Computed values

r2SCAN gives CsNa3P4O12·4H2O (Imm2) a static dielectric constant of 5.3.